DFT results

BaP (Pbca)
functional: HSE06
calculated band gap: 1.2 eV